With SevenNet-l3i5 (machine-learned potential), we obtain for NiPdGe (P-62m) an incompressibility of 154 GPa.